orthorhombic CaSnO3(010)/TiO2(112) [I41/amd] stack | r2SCAN+rVV10 | interfacial work of separation: 1.66 J m-2 | shortest interatomic distance across the interface: 1.91 Å | interfacial dipole: -0.770 eV
BaSeO4 in Pnma, (210) surface | r2SCAN | specific surface energy: 0.38 J m-2
monoclinic Te2O5 (ditellurium pentoxide) in P21, No. 4 | derived from HSE06 and from an estimate of the branch point (r2SCAN) | shifted branch-point energy relative to the valence band maximum: 2.585 eV
GeH on PtSe2 | r2SCAN+rVV10 with HSE06 band edges | electron barrier from PtSe2 into GeH: 0.954 eV
tetragonal TaP(001)/tetragonal CaGeN2(110) | r2SCAN+rVV10 with HSE06 band edges (remark: this method failed a lab check: a barrier's change between two metals on one substrate) | Schottky barrier Φn: 1.79 eV | Schottky barrier Φp: 2.22 eV
tetragonal LaOF(100)/cubic SrTiO3(100) junction, coincidence cell 2 | r2SCAN+rVV10 with HSE06 band edges | hole barrier from LaOF into SrTiO3: -0.150 eV | electron barrier from SrTiO3 into LaOF: 2.91 eV
BaSnS3 in P21/c | r2SCAN+rVV10 | cell volume per atom: 29.1 A^3/atom
cubic BaS(100)/cubic Si(111) junction | r2SCAN+rVV10 with HSE06 band edges | hole barrier from BaS into Si: -2.31 eV | electron barrier from Si into BaS: -0.365 eV